| Crystal | Case | Method | Remark | Result |
|---|---|---|---|---|
| gas-phase reaction Rh(EtCp)(chd) → Rh(cyclo[CH2CHCHCHCHCH]) + cyclo[C(CH2CH3)CHCH2CHCH] | chd: 1,3-cyclohexadiene | PBE0-D3(BJ) | not checked against measurements; a ground state's spin is unsure | reaction enthalpy at 298 K 350.5 kJ/mol; ΔrS at 298 K, 1 bar 205 J/(mol K) |
| the gas-phase reaction Al(C2H5)2(hfac) → Al(C2H5)2 + hfac | hfac: hexafluoroacetylacetonate | optB88-vdW//PBE0-D3(BJ) | not checked against measurements | reaction enthalpy at 298 K 568.0 kJ/mol |
| gas-phase abstraction Ni(acac)2 + CH3 → Ni(CH3C(O)CHC(CH2)O)(acac) + CH4 | acac: acetylacetonate | PW6B95-D3(BJ)//ωB97X-D3(BJ) | the same calculation in ωB97M-V missed its lab check on transition metals' reaction enthalpies; a ground state's spin is unsure | enthalpy of reaction at 298 K -53.2 kJ/mol |
| gas-phase reaction HfI4 + HF → HfFI3 + HI | - | CCSD(T)//PBE0-D3(BJ) | - | reaction enthalpy at 298 K -32.3 kJ/mol |
| the gas-phase reaction Si(CH3)3(N(CH3)2) → SiH(CH3)3 + CH3NCH2 | - | RPBE//PBE0-D3(BJ) | not checked against measurements | reaction enthalpy at 298 K 96.0 kJ/mol |
| the gas-phase reaction TaBr5 + H2 → TaHBr4 + HBr | - | PBE0-D3(BJ) | not checked against measurements | reaction enthalpy at 298 K 103.3 kJ/mol; molar reaction entropy Δ_rS_m at 298 K and 1 bar 39 J/(mol K) |
| gas-phase reaction Al(CH3CH(CH2)CH3)2(hfac) → Al(CH3CH(CH2)CH3)(hfac)(CH3) + CH3CHCH2 | hfac: hexafluoroacetylacetonate | RPBE//PBE0-D3(BJ) | not checked against measurements | reaction enthalpy at 298 K 26.8 kJ/mol |
| gas-phase reaction BiH2(CF3) → BiH + CHF3 | - | ωB97M(2)//PBE0-D3(BJ) | not checked against measurements; spin-orbit coupling is treated only roughly | reaction enthalpy at 298 K -35.3 kJ/mol |
| gas-phase reaction Co(tmeda)Cl₂ + Si₂H₆ → CoH(tmeda)Cl + SiH₃SiH₂Cl | tmeda: tetramethylethylenediamine | r2SCAN-D4//ωB97X-D3(BJ) | not checked against measurements | enthalpy of reaction at 298 K 94.2 kJ/mol |
| gas-phase reaction Si(CH3)2(N(CH3)2)2 + B(OH)(OSiH3)2 → Si(CH3)2(N(CH3)2)(OB(OSiH3)2) + HN(CH3)2 | second reactant: a molecular model of boron's hydroxyl; surface modeled: silica | ωB97M-V//ωB97X-D3(BJ) | not checked against measurements | enthalpy of reaction at 298 K -59.3 kJ/mol; molar Gibbs energy change on reaction at 100 °C and a pressure of 1 bar -56.8 kJ/mol; molar Gibbs energy change on reaction at 200 °C and a pressure of 1 bar -55.7 kJ/mol; molar Gibbs energy change on reaction at 300 °C and a pressure of 1 bar -54.5 kJ/mol; molar Gibbs energy change on reaction at 400 °C and a pressure of 1 bar -53.1 kJ/mol |
| gas-phase reaction SiI3OCH(CH2N(CH3)2)(CH3) → SiI2OCH(CH2N(CH3)2)(CH3) + I | - | CCSD(T)//PBE0-D3(BJ) | - | reaction enthalpy at 298 K 253.7 kJ/mol |
| gas-phase reaction AlH2(NEt2) → AlH2(NHEt) + C2H4 | - | PBE0-D3(BJ) | not checked against measurements | reaction enthalpy at 298 K 84.5 kJ/mol; molar reaction entropy Δ_rS_m at 298 K and 1 bar 171 J/(mol K) |
| gas-phase reaction Li(dmap) + H2O → Li(OH) + Hdmap | dmap: 1-dimethylamino-2-propoxo | ωB97M(2)//PBE0-D3(BJ) | not checked against measurements | reaction enthalpy at 298 K 44.1 kJ/mol |
| gas-phase reaction RuCp2 → Ru(cyclo[CCHCHCHCH])Cp + H | - | r2SCAN-D4//PBE0-D3(BJ) | not checked against measurements | reaction enthalpy at 298 K 456.5 kJ/mol |
| reaction of SiF₄ with HI to form SiF₃I and HF in the gas phase | - | PBE0-D3(BJ)//ωB97X-D3(BJ) | - | enthalpy of reaction at 298 K 71.9 kJ/mol |
| the gas-phase protolysis Al(CH3)3 + HCOOH → Al(HCOO)(CH3)2 + CH4 | - | ωB97M-V//ωB97X-D3(BJ) | - | enthalpy of reaction at 298 K -213.6 kJ/mol; molar Gibbs energy change on reaction at 100 °C and a pressure of 1 bar -197.1 kJ/mol; molar Gibbs energy change on reaction at 200 °C and a pressure of 1 bar -193.1 kJ/mol; molar Gibbs energy change on reaction at 300 °C and a pressure of 1 bar -189.2 kJ/mol; molar Gibbs energy change on reaction at 400 °C and a pressure of 1 bar -185.3 kJ/mol |
| gas-phase reaction Zn(OMe)2 + HF → ZnF(OMe) + MeOH | - | ωB97M-V//PBE0-D3(BJ) | not checked against measurements | reaction enthalpy at 298 K -38.3 kJ/mol; reaction Gibbs energy, ΔrG, at T = 298 K and p = 1 bar -43 kJ/mol; reaction Gibbs energy, ΔrG, at T = 500 K and p = 1 bar -47 kJ/mol; reaction Gibbs energy, ΔrG, at T = 700 K and p = 1 bar -52 kJ/mol |
| gas-phase protolysis Nb((CH3)3CN)(N(CH3)2)3 + HCl → Nb((CH3)3CN)(N(CH3)2)2Cl + HN(CH3)2 | - | r2SCAN-D4//ωB97X-D3(BJ) | the same calculation in ωB97M-V missed its lab check on transition metals' reaction enthalpies | enthalpy of reaction at 298 K -101.6 kJ/mol |
| gas-phase reaction CH2NH → HCN + H2 | - | rev-vdW-DF2//PBE0-D3(BJ) | not checked against measurements | reaction enthalpy at 298 K 49.6 kJ/mol |
| the gas-phase reaction WO2I → WOI + O | - | r2SCAN+rVV10//PBE0-D3(BJ) | not checked against measurements | reaction enthalpy at 298 K 702.7 kJ/mol |
| gas-phase oxidative addition Ru(Me-amd)2(CO) + NH3 → RuH(Me-amd)2(NH2)(CO) | Me-amd: N,N'-dimethylacetamidinate | PBE0-D3(BJ)//ωB97X-D3(BJ) | the same calculation in ωB97M-V missed its lab check on transition metals' reaction enthalpies; a species has a lower, rearranged form | enthalpy of reaction at 298 K 61.6 kJ/mol |
| gas-phase reaction Rh(MeCp)(chd) → Rh(cyclo[CH2CHCHCHCHCH])(MeCp) + H | chd: 1,3-cyclohexadiene | ωB97M-V//PBE0-D3(BJ) | not checked against measurements | reaction enthalpy at 298 K 341.1 kJ/mol |
| gas-phase reaction HfCl4 + cyclo[CH2SiH2CH2SiH2] → Hf(CH2SiH2CH2SiH2Cl)Cl3 | second reactant: a molecular model of a carbosilane ring of two Si; surface modeled: a low-k organosilicate | r2SCAN-D4//ωB97X-D3(BJ) | not checked against measurements; the new group bends back onto the metal, which a surface may not allow; the bond is only partly broken in the product | enthalpy of reaction at 298 K -15.8 kJ/mol |
| the gas-phase reaction Zn(NEtMe)2 + H2O → Zn(NEtMe)(OH) + HNEtMe | - | r2SCAN-D4//PBE0-D3(BJ) | not checked against measurements | reaction enthalpy at 298 K -21.4 kJ/mol |